Computed values

SG4 gives Hf substituting for Nb (site 2 of 2) in Ta2Nb2TiC5 (R3m) (1 in 8) (remark: doubtful: it includes the strain energy of another functional's geometry) an energy of substitution of -0.69 eV. DFT-HSE06 predicts that C at the P position (CP) in Al6N5P (#157) (1 of 6 replaced) has an energy of substitution of 2.30 eV. DFT-HSE06 gives P at the S position (PS) (site 3 of 3) in Hg5ZnS3Se3 (#156) (1 of 9 replaced) an energy of substitution of 1.83 eV. r²SCAN+SOC gives Ga substituting for W in WAs2 (C2/m) (1 in 12) (remark: doubtful: it includes the strain energy of another functional's geometry) an energy of substitution of 1.38 eV. HSE06+D3(BJ) predicts that In at the Fe position (InFe) (10-fold site) in Fe2Te (#164) (1 of 16 replaced) has an energy of substitution of 0.86 eV. PET-OMat-S (machine-learned potential) gives Na at the Li position (NaLi) (site 1 of 2) in Li2ZnSnSe4 (#7) (1 of 8 replaced) an energy of substitution of 0.35 eV. DFT-PBEsol predicts that Ge at the P position (GeP) in KInP2S7 (#5) (1 of 6 replaced) has an energy of substitution of 0.88 eV. DFT-HSE06 gives Rh substituting for Se in beta-InSe (P63/mmc) (1 in 16) (remark: doubtful: it includes the strain energy of another functional's geometry) an energy of substitution of 3.34 eV. r²SCAN+rVV10 predicts that Au at the Mg position (AuMg) in MgCoF5 (#15) (1 of 8 replaced) (remark: not the ground state) has an energy of substitution of 9.21 eV. DFT-HSE06 gives W at the In position (WIn) in A15 Nb3In (1 of 8 replaced) an energy of substitution of -0.61 eV. DFT-HSE06 predicts that Pb at the Al position (PbAl) in Al2C (#164) (1 of 18 replaced) (remark: doubtful: it includes the strain energy of another functional's geometry) has an energy of substitution of 2.93 eV. r²SCAN+rVV10 predicts that Fe at the Sn position (FeSn) in Cu3Sn (#194) (1 of 6 replaced) (remark: doubtful: it includes the strain energy of another functional's geometry) has an energy of substitution of 0.92 eV. DFT-HSE06 gives Te substituting for As (site 2 of 3) in Ga5Al2PAs6 (I-4m2) (1 in 12) (remark: doubtful: it includes the strain energy of another functional's geometry) an energy of substitution of 1.49 eV. mBEEF gives Tl at the Ga position (TlGa) in MgGa2SnAs4 (#121) (1 of 8 replaced) (remark: doubtful: it includes the strain energy of another functional's geometry) an energy of substitution of 0.93 eV. DFT-r2SCAN gives Zn at the Pb position (ZnPb) (site 2 of 2) in Pb3O4 (#55) (1 of 12 replaced) an energy of substitution of 0.12 eV. DFT-r2SCAN gives Mg at the vanadium position (Mg_{V}) in α-V2O5 (#59) (1 of 8 replaced) (remark: doubtful: the cell's symmetry or starting geometry may have kept it from a lower structure) an energy of substitution of 6.32 eV. DFT-PBEsol gives Ba substituting for Cs in Cs2PtF4Cl2 (I4/mmm) (1 in 8) (remark: doubtful) an energy of substitution of -1.91 eV. PET-OMat-S (machine-learned potential) predicts that Si at the In position (SiIn) in ordered In0.5Ga0.5P0.75As0.25 (#38) (1 of 8 replaced) has an energy of substitution of 0.44 eV. r²SCAN+SOC gives Rh substituting for Ti in C15 TiCo2 (Fd-3m) (1 in 8) an energy of substitution of 0.36 eV. r²SCAN+SOC predicts that Ta at the Sr position (TaSr) in SrHgPb (#36) (1 of 8 replaced) (remark: doubtful: it includes the strain energy of another functional's geometry) has an energy of substitution of 5.24 eV. DFT-PBEsol predicts that Ga at the Sn position (GaSn) in LaPt3Sn (#3) (1 of 6 replaced) (remark: doubtful: it relaxed to a cell whose proportions differ from the given one's by over 8%) has an energy of substitution of -0.14 eV. TM predicts that Sb at the Cu position (SbCu) in delafossite CuAlO2 (#166) (1 of 13 replaced) (remark: doubtful: it includes the strain energy of another functional's geometry) has an energy of substitution of 0.66 eV. DFT (LDA) gives N substituting for O in KCdCO3F (P-6c2) (1 in 18) (remark: doubtful: it includes the strain energy of another functional's geometry) an energy of substitution of 4.43 eV. DFT-HSE06 predicts that Se at the Cl position (SeCl) (4-fold site) in Rb2AgBiCl6 (#87) (1 of 18 replaced) (remark: doubtful: it includes the strain energy of another functional's geometry) has an energy of substitution of 2.76 eV. PET-MAD-S 1.6 (machine-learned potential) predicts that W at the Ti position (WTi) in Ti6Al2O (#225) (1 of 24 replaced) has an energy of substitution of 0.94 eV. DFT-r2SCAN predicts that Lu at the Nb position (LuNb) in β-Nb2C (1 of 18 replaced) has an energy of substitution of 1.05 eV. DFT-r2SCAN predicts that Hf at the Zr position (HfZr) (14-fold site) in Zr5Al2Sn (#69) (1 of 20 replaced) has an energy of substitution of 0.14 eV. N12 predicts that C substituting for N in Ga4Al2N3P3 (R3) (1 in 6) has an energy of substitution of 1.64 eV. MACE-MPA-0 (machine-learned potential) gives Al at the Ni position (AlNi) in UNi4Zn (#216) (1 of 16 replaced) an energy of substitution of -0.08 eV. DFT-r2SCAN predicts that As substituting for Se in Mg3HgSe4 (P-43m) (1 in 16) has an energy of substitution of 2.81 eV. optB88-vdW gives Cd at the Ga position (CdGa) in GaAl5Sb6 (#146) (1 of 4 replaced) (remark: doubtful: it includes the strain energy of another functional's geometry) an energy of substitution of 0.63 eV. TM predicts that As at the Al position (AsAl) in calcium titanate-type MgAl2O4 (1 of 20 replaced) (remark: doubtful: it includes the strain energy of another functional's geometry) has an energy of substitution of 6.82 eV.